KAg2PSeS3 in Cm by r2SCAN shifted to the HSE06 gap → calculated onset above band gap 1.14 eV, onset of direct absorption at 10 per μm 3.40 eV, direct absorption at 589 nm 0.00 per μm, efficiency of an ideal solar cell 0.5 μm thick by direct absorption 2.3 %